underdense amorphous InGaZnO4 of density 5.53 g/cm³, O atom (bonded to 2 In and 2 Zn at 2.01 to 2.16 Å), non-defective cell, melt-quench realization 1 / r²SCAN (remark: such values missed their lab check; a learned potential made the glass) / ¹⁷O NMR quadrupolar coupling parameter C_Q: -3.71 MHz / EFG asymmetry parameter η: 0.70